Calculations on perovskite SrHfO₃ with 1 W substituting for Hf and 1 Sr vacancy per 8 formula units (lowest arrangement found, stress-free, space group P1, pseudocubic axes a ≤ b ≤ c) with DFT (LDA) (remark: not checked against measurements) yield a cell parameter a of 4.006 Å, a lattice constant b of 4.013 Å, a cell parameter along the c axis of 4.031 Å, a cell volume per formula unit of 64.82 Å^3, a ⟨B–X–B⟩ angle (B = octahedral cation, X = bridging anion) of 158.8 deg and a largest absolute difference between a cell angle and 90° of 0.2 deg.